First-principles data

H interstitial in amorphous In-Ga-Zn-O (In:Ga:Zn = 2:1:1), 171-atom sample no. 7, Fermi level at the conduction band minimum, against ½H2 | r²SCAN (remark: a learned potential made the glass; the activation energy is too high, to judge by measurements) | E_form,min + E_mig (long-range), charge +1 -0.21 eV
the reaction Cu(P(CH3)3)(acac)* → Cu(P(CH3)3)* + acac* on Al-terminated θ-CuAl2(001) precovered with 10.9 Al per nm², 1.83 nm² cell, acac: acetylacetonate | harmonic transition-state theory on RPBE//rev-vdW-DF2 (remark: the saddle has no imaginary mode on a rigid slab; an earlier saddle may be higher) | log10 of the reactive uptake coefficient per gas-surface collision at T = 300 °C -0.1
elemental silicon, Bi_{Si}-Pt_{Si} complex, net spin 0 μB at charge +1 and 1 μB at charge 0 | DD-r2SCAN (remark: the spin is unsure) | ΔQ (+1/0) 7.65 amu^½ Å | largest shift in atomic position between the relaxed +1 and 0 charge states 0.36 Å
bare Ir(111), ordered monolayer of the amine C10H6F17N (R-NH2 → RNH2*, R = 1H,1H,2H,2H-perfluorodecyl), 3.14 molecules per nm², 2 per cell | rev-vdW-DF2 (remark: not checked against measurements; a thicker slab probably binds a little more strongly) | monolayer formation energy per molecule from the uncoated substrate and the vapor (negative values favorable) -1.91 eV | ΔE_rxn per unit area (vs uncoated surface + gas, negative if exothermic) -6.0 eV/nm²
wurtzite AlN [P63mc], Ge on Al's site next to interstitial H, charge -1, spin 1/2, about Cs symmetry, nucleus: Al with 4 N at 1.87 to 1.90 Å, 6.23 Å from the atom with the most spin, mean of 2 alike | DD-PBE0 on HSE06 geometries (remark: this charge is never the stable one; rough, as it's sensitive to the k-mesh; the isotropic part lacks core polarization) | ²⁷Al isotropic hyperfine coupling constant 7.43 MHz | b(²⁷Al) = (A∥ − A_iso)/2 0.14 MHz
gas-phase dissociative electron attachment e⁻ + Mo(NtBu)Me → Mo(NtBu)⁻ + CH3 | CCSD(T)//ωB97X-D3(BJ) (remark: not checked against measurements; some of this molecule's thresholds have a large triples correction) | thermodynamic energy threshold E_thr at 0 K 1.98 eV
SiH3(NMe2) adsorbed on fluorinated MgO(111), with 13.1 bridging F per nm², coverage 1.09 per nm², intact | rev-vdW-DF2//r2SCAN+rVV10 (remark: not checked against measurements) | adsorption energy E_ads (negative = exothermic) -0.32 eV
an O vacancy with added F near the interface of Al2O3 on GaN(0001), 2.7 Å into the amorphous Al2O3 from interface 1, the Ga face, (0001), of GaN against Al2O3 | HSE06 (remark: one site in one model; includes a wider rearrangement of the stack; a lower structure may be missing; not checked against measurements) | reaction energy ΔE of passivation by atom exchange with F2 molecules, for a Fermi level in the middle of the GaN band gap (ΔE < 0 if exothermic) -3.17 eV | reaction energy of passivation by HF with 1/2 H2 released (negative if exothermic), EF at mid-gap of GaN -0.27 eV
V_As near the interface of coherently strained In0.5Al0.5As on In0.5Ga0.5As(001), 5.1 Å into the In0.5Al0.5As from interface 1, at a site bonded to 2 Al + 2 In, Fermi level at the VBM of In0.5Ga0.5As, against grey As | HISS (remark: one site in one model; includes a wider rearrangement of the stack; not checked against measurements) | E_f (q = -2) 6.37 eV
amorphous Ga-Zn oxide (Ga:Zn = 1:2), Zn atom (bonded to 3 O; to 4 O without the defect; 1.63 Å from the defect) at an O vacancy with one H 2.4 Å away (charge -1; as H on metal; the missing O was bonded to 1 Ga and 3 Zn; the metals nearest to the vacant site are Zn at 1.6 Å, Ga at 1.8 Å, Zn at 2.0 Å, Zn at 2.5 Å and Zn at 3.5 Å) | HSE06 on r2SCAN geometries (remark: such values missed their lab check; a learned potential made the glass; metals trap two of the electrons, and in HSE06 such forms are almost never as stable as charge +1) | ⁶⁷Zn quadrupolar coupling constant C_Q -16.4 MHz
wurtzite AlN with Mg on 8.33% of the cation sites and Hf on 8.33% of the cation sites, (0001) film at -3% biaxial strain, one quasi-random Al40Mg4Hf4N48 cell, uniform polarization reversal through the layered hexagonal structure | LDA (remark: not checked against measurements) | polarization switching barrier 539.7 meV per formula unit | energy difference between the reversed and initial states at fixed dopant positions 6.7 meV per formula unit | spontaneous polarization Ps (half the switched charge along c) 142.4 μC/cm²
a-InZnO (In:Zn = 1:3), O atom (bonded to 2 In and 2 Zn; 3.31 Å from the defect) at an O vacancy holding two H (charge +2; as one H on metal and a hydroxyl; the missing O was bonded to 3 In and 1 Zn; nearest metals Zn at 1.7 Å, In at 2.0 Å, In at 2.6 Å, In at 3.0 Å and In at 3.6 Å) | LAK on r2SCAN geometries (remark: such values missed their lab check; a learned potential made the glass; the sign means little, as η is near 1) | oxygen-17 quadrupolar coupling C_Q -2.29 MHz
clean rutile SnO2(110), ordered monolayer of the carboxylic acid C3H6O2 (R-COOH → RCOO* + H*, R = ethyl, H* on a surface anion), 3.11 molecules per nm², 2 per cell | optB88-vdW on rev-vdW-DF2 geometries (remark: this kind of calculation missed its lab check; sensitive to the slab's thickness; such changes were mostly too negative) | work function change upon coating (vacuum level shift, no band bending) -1.95 eV
wurtzite GaN [P63mc], B on Ga's site next to Fe on Ga's site, net spin 4 μB at charge +1 and 5 μB at charge 0 | DD-r2SCAN (remark: may be a broken-symmetry spin state; such values missed their lab check) | effective mode energy in charge state +1, one-dimensional +1/0 configuration coordinate 36 meV | Franck–Condon shift dFC in charge state 0, from the geometry of charge state +1 1.09 eV | SHR in charge state 0, from the geometry of charge state +1 18 | effective mode energy in charge state 0, one-dimensional +1/0 configuration coordinate 58 meV | emission FWHM at 0 K for electron capture in charge state +1 0.33 eV
HfN [Fm-3m], free-standing 1.8 nm thick (100) film, 8 atomic layers, 300 K, current along [011] | RPBE on rescaled r2SCAN geometries (remark: not checked against measurements) | G_ball/W 22.4 G₀/nm | area-normalized ballistic conductance 0.951 ×10¹⁵ S/m² | (G_bal/A)/(G_bal/A)_bulk 0.841 | conductivity normalised by its bulk value at the same constant τ 0.753
surface reaction CHCCH_ads → CHC_ads + CH_ads over Rh(100) | harmonic transition-state theory on optB88-vdW//rev-vdW-DF2 (remark: the same calculation in rev-vdW-DF2 missed its lab check on barriers) | log10 k_fwd (s⁻¹) at 200 °C 3.4 | log10 k_fwd (s⁻¹) at 300 °C 5.1 | log10 k_fwd (s⁻¹) at 400 °C 6.3 | base-10 logarithm of the per-site reverse rate constant in s⁻¹ at 300 °C and unit coverages -1.3
(2×2)-O_hcp/Ru(0001) at θ_O = 0.25, surface Ru atom (bonded to H and 9 Ru; 1.2 Å below the adsorbate-free surface's top heavy atom) beside reacted ZnEt2 (split into C2H5Zn (on Ru) and C2H5 (on Ru)), coverage 0.57 per nm² | r2SCAN ΔSCF on r2SCAN+rVV10 geometries (remark: its lab check passed, but had no case like this; other products may be lower) | Ru 3d5/2 core-level binding energy relative to EF (calibrated against one experimental peak) 279.53 eV | Ru 3d5/2 core-level shift with respect to the substrate line -0.47 eV | Ru 3d5/2 CLS in the initial-state approximation, relative to the substrate peak -0.42 eV | relaxation contribution to the Ru 3d5/2 chemical shift with respect to the substrate peak -0.05 eV
near-interfacial Si DB (three back bonds to C) with added Cl in a stack of Al2O3 on (0001)-face 4H-SiC, 0.9 Å into the 4H-SiC from interface 1, the Si face, (0001), of 4H-SiC against Al2O3 | HISS (remark: one site in one model; the site was built around H, so may be tight; a lower structure may be missing; the passivant also bonds to other atoms; not checked against measurements) | reaction energy of defect passivation against molecular Cl2, with the Fermi level half the band gap above the 4H-SiC valence band edge (positive if endothermic, negative if exothermic) -3.00 eV | passivation energy using HCl, liberating 1/2 H2, negative when exothermic, with EF at gap centre of 4H-SiC -1.98 eV
S on Sb's site in free-standing monolayer antimonene (buckled honeycomb) | r2SCAN+rVV10 | ground-state charge for electron chemical potential at midgap 0.00 e
amorphous In-Ga-Zn oxide (In:Ga:Zn = 2:1:3), O atom (of those within 4 Å) whose 1s level changes most at an O vacancy (charge 0) | LAK on r2SCAN geometries (remark: such values missed their lab check; a learned potential made the glass; some sites may ionize in a larger cell; some sites include a lasting rearrangement of the glass) | mean ¹⁷O abs(C_Q), 5 sites bonded to 1 In, 1 Ga and 2 Zn 2.27 MHz
α-cristobalite SiO2(101) with 4.9 NH2 per nm², reaction N-H* + SiH2(NEt2)2 → N-SiH2(NEt2)* + HNEt2 (first ligand exchange), 1.63 nm² cell | HSE06-D3(BJ)//r2SCAN+rVV10 (remark: not checked against measurements; the surface is metastable, as it has a lower form) | reactant adsorption energy (negative if bound) -0.96 eV | ΔE_rxn (separated reactants → separated products) -0.49 eV | energy of the separated products relative to the separated reactants for the best site identified -0.64 eV | ΔE_rxn from separated reactants to products still adsorbed on the surface -0.89 eV | E_des of the gas-phase product 0.40 eV
reaction Mo((CH3)3CN)2(N(CH3)2)2* → Mo((CH3)3CN)2(N(CH3)2)* + N(CH3)2* on Mo(110) precovered with 9.1 CO per nm², 1.75 nm² cell | harmonic transition-state theory on rev-vdW-DF2 (remark: this method missed its lab check on clean surfaces' barriers; may be too fast, as any rise to the separated fragments isn't counted) | log10 k_fwd (s⁻¹) at 200 °C 12.7 | log10 k_fwd (s⁻¹) at 300 °C 12.8 | log10 k_fwd (s⁻¹) at 400 °C 12.8
gaseous CrO2(NEtMe)2, name: bis(ethylmethylamido)dioxochromium | ωB97X-D3(BJ) | zero point energy (ZPE) 6.277 eV
cobalt disilicide [Fm-3m, no. 225], Os_{Si} defect, rich limits set by the pure elements or spontaneous vacancies, ignoring other compounds | PBEsol on r2SCAN geometries (remark: not checked against measurements) | dissolution energy of Os from bulk Os (Co-rich) 0.37 eV | dissolution energy of Os from bulk Os (Si-rich) 1.24 eV